Calculated properties

formula & case & theory & remark & Zr 3d5/2 XPS binding energy referred to the vacuum level of the surface before adsorption and calibrated to a single measured peak [eV] \\
\hline
hydroxylated monoclinic ZrO$_{2}$($\bar{1}$11) surface (4.5 bridging OH/nm²) & surface Zr atom (bonded to 6 O, and to Cl of the adsorbate; 1.5 Å below the adsorbate-free surface's top heavy atom) beside intact adsorbed MoO2Cl2, coverage 0.75 per nm² & HSE06 ΔSCF on r²SCAN+rVV10 geometries & its lab check passed, but had no case like this; its calibration, in a metal, may not carry over; a bond of the surface opens; less sure for a transition metal in a compound & 186.25 \\